| crystal | space group | system | method | remark | result |
|---|---|---|---|---|---|
| Ga₆PAs₅ | No. 6 | Si_Ga (site 3 of 6), site fraction 1/12 | WC | doubtful: it includes the strain energy of another functional's geometry | substitution energy 1.15 eV |
| Nb₃In intermetallic | No. 123 | (110) face, 7.2 Å thick film | DFT-LDA | - | E_vac − EF 4.50 eV |
| KAgReBr5Cl | P1 | - | r2SCANh | - | largest local magnetic moment (spin contribution) 2.590 Bohr magnetons |
| clinopyroxene MnCaSi₂O₆ | - | vanadium at the silicon position, site fraction 1/8 | r2SCAN meta-GGA | not the ground state | a 9.981 angstrom; unit cell dimension b 9.066 angstrom; c 5.330 angstrom; avg. dopant–NN distance (4 neighbors) 1.817 angstrom; ΔV_atom/V_atom 0.748 % |
| Hf₃SSe₃Te₂ | No. 156 | Va_S[0], 36-atom supercell, elemental reference states | PET-OMat-S (machine-learned potential) | doubtful: it includes the strain energy of another functional's geometry | E_f 3.90 eV |
| Ba₆Sr₂Pd intermetallic | No. 225 | Va_Sr[0], 36-atom supercell, elemental reference states | r2SCAN meta-GGA | doubtful: the cells may be in different spin or electronic states, so their differences needn't come from the stated change | E_f 0.22 eV |
| zirconium tin telluride Zr₃SnTe₈ | No. 186 | Va_Te[0] (site 4 of 4), periodic cell with 24 atoms | HSE06 hybrid DFT | - | near-Fermi-level density of states (DOS, window half-width ≈ 0.4 eV) 0.228 states/eV per atom |
| Ti₅In intermetallic | No. 189 | (101̄0) face, 4.4 Å thick film | HSE06 hybrid DFT | doubtful: it includes the strain energy of another functional's geometry | surface energy σ 2.29 J/m^2 |
| BiSb3Te6 | Imm2 | (100) surface, 8.7 Å film | HSE06 hybrid DFT | doubtful: it includes the strain energy of another functional's geometry | surface energy σ 0.04 J/m^2 |
| barium molybdenum oxide BaMoO₃ | No. 194 | Moᵢ[0], periodic cell with 40 atoms | r2SCAN meta-GGA | - | near-Fermi-level density of states (DOS, window half-width ≈ 0.4 eV) 0.362 states/eV per atom |
| CoPdNi₂ intermetallic | No. 160 | - | r2SCAN meta-GGA | - | min. optical phonon freq. at Γ (imag. as negative) 74.37 cm-1 |
| C49 zirconium disilicide | - | Fe_Si (next to 2 Si and 6 Zr), site fraction 1/36 | DFT (PBEsol) | - | substitution energy 1.32 eV |